NH2 adsorbed on Mo(321) precovered with 12.6 NH per nm², 1.11 nm² cell
functional: optB88-vdW//rev-vdW-DF2
remark: the same calculation in rev-vdW-DF2 missed its lab check on clean surfaces
formation energy (against NH3(g) and H2(g)): -1.61 eV
change in adsorption energy from the clean surface (positive if weaker): 0.14 eV

an O vacancy near the interface of orthorhombic HfO2(100) on amorphous Al2O3, 0.1 Å into the amorphous Al2O3 from interface 2, at a site bonded to 2 Al + 2 Hf, Fermi level at the VBM of orthorhombic HfO2, against O2 molecules
functional: r²SCAN
remark: one site in one model; a lower structure may be missing; not checked against measurements
formation energy (charge +2): -0.91 eV

In_As near the HfO2/In-terminated InAs(001) interface, 5.0 Å into the InAs from interface 2, the lower cation-terminated (001) face of InAs against HfO2, at a site bonded to 4 In, Fermi level at the VBM of InAs, against tetragonal In and grey As
functional: r²SCAN
remark: one site in one model; includes a wider rearrangement of the stack; its depth differs with its charge; not checked against measurements
formation energy (charge +4): 3.24 eV

atomic H adsorbed on Si-terminated MnP-type RhSi(011) (axes b < a < c) precovered with 10.1 Si per nm², periodic surface cell of 1.58 square nanometres
functional: r²SCAN+rVV10//rev-vdW-DF2
remark: the same calculation in rev-vdW-DF2 missed its lab check on clean surfaces; the surface itself rearranges; the search may have missed a lower arrangement of the layer
formation energy (against H2(g)): -0.60 eV
change in adsorption energy from the clean surface (positive if weaker): -0.22 eV

CH3CHC_ads on iridium (100)
functional: optB88-vdW//rev-vdW-DF2
remark: the same calculation in rev-vdW-DF2 missed its lab check
formation energy (against CH4(g) and H2(g)): 1.83 eV

Al(N(CH3)2)I adsorbed on Al/Cu-terminated η2-CuAl(001) (axes b < c < a)
functional: RPBE//rev-vdW-DF2
remark: the same calculation in rev-vdW-DF2 missed its lab check
formation energy (against Al(s), CH4(g), NH3(g), HI(g) and H2(g)): 0.06 eV

N on O's site near the interface of amorphous HfO2 on amorphous InGaZn4O7, 0.8 Å into the amorphous InGaZn4O7 from interface 2, at a site bonded to 1 Hf + 1 In + 2 Zn, Fermi level at the VBM of amorphous InGaZn4O7, against N2 molecules and O2 molecules
functional: r²SCAN
remark: one site in one model; not checked against measurements
formation energy (charge 0): 4.68 eV
formation energy (charge -1): 5.46 eV

CH3CHCH3 adsorbed on Al-terminated Ni2Al3(10-11)
functional: RPBE//rev-vdW-DF2
remark: the same calculation in rev-vdW-DF2 missed its lab check
formation energy (against CH4(g) and H2(g)): 1.95 eV

CH3C adsorbed on Rh(100)
functional: RPBE//rev-vdW-DF2
remark: the same calculation in rev-vdW-DF2 missed its lab check
formation energy (against CH4(g) and H2(g)): 1.50 eV

V_O in a-In-Sn-Zn-O (In:Sn:Zn = 3:1:2), averaged over 5 sites, each O site surrounded by 2 In + 2 Zn, Fermi level at the conduction band minimum, referenced to ½O2
functional: HSE
remark: a learned potential made the glass; not checked against measurements
formation energy (charge +2): 2.00 eV

interstitial H near the interface of HfO2/SiO2 on Si(001) (model 2), 0.6 Å into the Si from interface 4, the lower (001) face of Si against SiO2, bonded to 1 O at charge +1, bonded to 1 Hf + 1 Si at charge -1, Fermi level at the VBM of Si, against H2 molecules
functional: HISS
remark: one site in one model; its depth differs with its charge; not checked against measurements
formation energy (charge +1): -0.48 eV
formation energy (charge -1): 2.01 eV

interstitial H near the HfO2/GaN(0001) interface, 1.0 Å on the HfO2 side of interface 1 (Ga-face GaN(0001)/a-HfO2), bonded to 1 O at charge +1 and 2 Hf at charge -1, EF = VBM(GaN), reservoir: H2 molecules
functional: HISS
remark: one site in one model; not checked against measurements
formation energy (charge +1): -2.74 eV

interstitial H near the interface of SiO2 on GaN(1-100), 2.1 Å into the amorphous SiO2 from interface 1, bonded to 1 O at charge +1, bonded to 1 Ga at charge -1, Fermi level at the VBM of GaN, against H2 molecules
functional: r²SCAN
remark: one site in one model; its depth differs with its charge; not checked against measurements
formation energy (charge -1): 3.90 eV

Al(CH3)2Cl2 adsorbed on Al/Cu-terminated θ-CuAl2(101)
functional: RPBE//rev-vdW-DF2
remark: the same calculation in rev-vdW-DF2 missed its lab check
formation energy (against Al(s), CH4(g), HCl(g) and H2(g)): -1.17 eV

interstitial H near the interface of amorphous Al2O3 on β-Ga2O3(-201), 4.2 Å into the amorphous Al2O3 from interface 2, bonded to 1 O at charge +1, bonded to 2 Al at charge -1, Fermi level at the VBM of β-Ga2O3, against H2 molecules
functional: r²SCAN
remark: one site in one model; its depth differs with its charge; not checked against measurements
formation energy (charge -1): 4.94 eV

cyclo[CH2CHCHCHCHCH] adsorbed on Ru/Si-terminated CsCl-type RuSi(110) precovered with 14.4 Si per nm², periodic surface cell of 0.97 square nanometres
functional: optB88-vdW//rev-vdW-DF2
remark: the same calculation in rev-vdW-DF2 missed its lab check on clean surfaces
formation energy (against CH4(g) and H2(g)): 5.32 eV
change in adsorption energy from the clean surface (positive if weaker): -0.16 eV

interstitial O atom close to the interface of a-Al2O3 with bixbyite-type In2O3(001), 2.7 Å into the amorphous Al2O3 from interface 2, bonded to 1 Al + 1 In + 1 O at charge +2, bonded to 3 Al at charge -2, Fermi level at the VBM of bixbyite In2O3, against O2 molecules
functional: HSE
remark: one site in one model; the defect moves or rebonds away from this site; not converged with the cell's size; its depth differs with its charge; not checked against measurements
formation energy (charge -2): 6.34 eV

TiI adsorbed on Al-terminated Al3Ti(110) precovered with 10.7 C per nm², 1.4 nm² cell
functional: r²SCAN+rVV10//rev-vdW-DF2
remark: the same calculation in rev-vdW-DF2 missed its lab check on clean surfaces; the surface itself rearranges; the layer has a lower arrangement that the search missed; may include a further rebuilding of the surface
formation energy (against Ti(s), HI(g) and H2(g)): -4.08 eV

Hf on Si's site near the interface of monoclinic HfO2(001) on amorphous SiO2, 1.6 Å into the amorphous SiO2 from interface 2, at a site bonded to 4 O, Fermi level at the VBM of monoclinic HfO2, against hcp Hf and Si
functional: HSE
remark: one site in one model; includes a wider rearrangement of the stack; a hybrid's energy for a metal is a doubtful reference; not checked against measurements
formation energy (charge -1): 5.66 eV

SiH3 adsorbed on Ru(10-15) precovered with 2.4 Me-amd per nm², 1.69 nm² cell, Me-amd: N,N'-dimethylacetamidinate
functional: RPBE//rev-vdW-DF2
remark: the same calculation in rev-vdW-DF2 missed its lab check on clean surfaces; an adsorbed state may be short-lived
formation energy (against SiH4(g) and H2(g)): -1.32 eV

near-interfacial germanium vacancy in a SiO2/Si0.75Ge0.25 heterostructure ((110) orientation, Si0.75Ge0.25 strained to match Si), 2.8 Å into the Si0.75Ge0.25 from interface 1, at a site bonded to 4 Si, Fermi level at the VBM of Si0.75Ge0.25, against Ge
functional: HSE
remark: one site in one model; a nearby site is lower; a lower state of another sort isn't counted; not checked against measurements
formation energy (charge +1): 4.48 eV
formation energy (charge -2): 5.30 eV

CH2N adsorbed on Sc/Si-terminated ScSi(010) (axes c < a < b)
functional: RPBE//rev-vdW-DF2
remark: the same calculation in rev-vdW-DF2 missed its lab check
formation energy (against CH4(g), NH3(g) and H2(g)): 1.45 eV

interstitial H near the SiO2/Si0.5Ge0.5(001) interface, with the Si0.5Ge0.5 strained to Si, 0.6 Å into the amorphous SiO2 from interface 1, bonded to 1 Si at charge +1, bonded to 1 Si at charge -1, Fermi level at the VBM of Si0.5Ge0.5, against H2 molecules
functional: HSE
remark: one site in one model; includes a wider rearrangement of the stack; not checked against measurements
formation energy (charge +1): -0.06 eV

chlorine interstitial (Cl_i) in amorphous In-Zn oxide with In:Zn = 1:2, at a site where it relaxes in charge state -1 to a chloride ion with Cl–Zn bond lengths of 2.33, 2.51 and 2.66 Å, Fermi level at the CBM, relative to ½Cl2
functional: DD-PBE0
remark: a learned potential made the glass; not checked against measurements; one site in one model; includes a lasting rearrangement of the glass
formation energy (charge -1): -1.23 eV

chlorine interstitial (Cl_i) in amorphous Ga-Zn oxide with Ga:Zn = 5:1, site where it sits as a chloride ion in charge state -1, Cl bonded to Zn at 2.35 Å and Ga at 2.52 Å, EF at the CBM, relative to ½Cl2
functional: HSE06 (relaxed in HSE06)
remark: a learned potential made the glass; not checked against measurements; one site in one model; includes a lasting rearrangement of the glass
formation energy (charge -1): -0.97 eV

Zr(CH3C(CH2)CH3)I3 adsorbed on Al-terminated D023-ZrAl3(110)
functional: rev-vdW-DF2
remark: this method missed its lab check
formation energy (against Zr(s), CH4(g), HI(g) and H2(g)): -3.65 eV

interstitial H near the interface of SiO2 on 4H-SiC(11-20), 2.2 Å into the amorphous SiO2 from interface 1, bonded to 1 O at charge +1, bonded to 1 O at charge -1, Fermi level at the VBM of 4H-SiC, against H2 molecules
functional: HISS
remark: one site in one model; includes a wider rearrangement of the stack; the defect moves or rebonds away from this site; its depth differs with its charge; not checked against measurements
formation energy (charge +1): -4.54 eV

oxygen vacancy in amorphous Ga–Zn–O (Ga:Zn = 1:5), averaged over 10 sites with 4 Zn neighbours around the O site, EF at the CBM, relative to ½O2
functional: HSE
remark: a learned potential made the glass; not checked against measurements
formation energy (charge +2): 3.95 eV

SiHI2 on the Ni/Si-terminated (111) surface of NiSi at an initial Cl coverage of 6.9 atoms nm⁻², periodic surface cell of 1.16 square nanometres
functional: r²SCAN+rVV10//rev-vdW-DF2
remark: the same calculation in rev-vdW-DF2 missed its lab check on clean surfaces
formation energy (against HI(g), SiH4(g) and H2(g)): -1.73 eV

N vacancy near the amorphous Al2O3/amorphous Si3N4 interface, depth 5.2 Å in a-Si3N4 from interface 2, site with 3 Si bonds, Fermi level at the a-Si3N4 valence-band maximum, referenced to N2 molecules
functional: r²SCAN
remark: one site in one model; not checked against measurements
formation energy (charge +2): 3.22 eV
formation energy (charge +1): 3.09 eV
formation energy (charge 0): 4.91 eV
formation energy (charge -1): 6.38 eV
formation energy (charge -2): 8.95 eV

hydrogen interstitial (H_i) in amorphous In-Sn oxide with In:Sn = 9:1, mean over 11 sites with 2 In in the first shell, EF at the CBM, with respect to ½H2
functional: HSE
remark: a learned potential made the glass; not checked against measurements
formation energy (charge -1, counting only the hydride at -1): 1.77 eV

Al(N(CH3)2)Cp adsorbed on Al-terminated NiAl(100)
functional: r²SCAN+rVV10//rev-vdW-DF2
remark: the same calculation in rev-vdW-DF2 missed its lab check; an adsorbate's ring lies on the surface, and has nearly left its metal
formation energy (against Al(s), CH4(g), NH3(g) and H2(g)): 5.26 eV